DFT results

formula	space group	theory	result
bismuth nickel tantalum oxide BiNiTaO6	P42nm	r2SCAN+U	rms displacement at 298 K (O, c) 0.071 Å; rms displacement at 298 K (O, perpendicular to c) 0.083 Å
potassium europium iodide KEu2I5	P21/c	r2SCAN+rVV10	rms displacement at 298 K (I, a) 0.144 Å; rms displacement at 298 K (I, b) 0.140 Å; rms displacement at 298 K (I, c) 0.151 Å